First-principles data

Calculations on the (11-20) MgCdSeTe surface in R3m (d_slab = 6.6 Å) with HISS+SOC yield an electron affinity of 3.24 eV.
With PBEsol, we obtain for the (110) NiTaO4 surface in I41md (d_slab = 9.3 Å) an electron affinity of 6.82 eV.